First-principles data

NbN (niobium(III) nitride) (#225) was studied in PBEsol (remark: doubtful), where its density of states at the Fermi level equals 0.477 states/eV per atom and its mean Fermi velocity equals 8.259 10⁵ m/s.
TiMoS4 (#187) (at 6 GPa) was studied in r2SCAN+rVV10, where its density of states at the Fermi level equals 0.262 states/eV per atom.
Within r2SCAN, ordered Sn0.5Ge0.5 (#119) is found to have a density of states at the Fermi level of 0.403 states/eV per atom and a mean Fermi velocity of 13.04 10⁵ m/s.
Within PBE, W2AlN (#194) (on the lattice of Ti2AlN) is found to have a density of states at the Fermi level of 0.824 states/eV per atom.
TlBPAs (#160) was studied in r2SCAN, where its density of states at the Fermi level equals 0.112 states/eV per atom.
Within rVV10, SnReS3Se (#156) is found to have a density of states at the Fermi level of 0.396 states/eV per atom, a spin polarisation near the Fermi level of 74.45 % and a largest spin moment on one atom of 0.645 μB.
ordered Mo0.5W0.5C (#156) was studied in PBE, where its density of states at the Fermi level equals 0.297 states/eV per atom and its mean Fermi velocity equals 3.210 10⁵ m/s.
Within PBEsol+D3(BJ), Al3NSb2 (P3m1) (-1.2% biaxial strain in the (0001) plane) is found to have a density of states at the Fermi level of 0.261 states/eV per atom.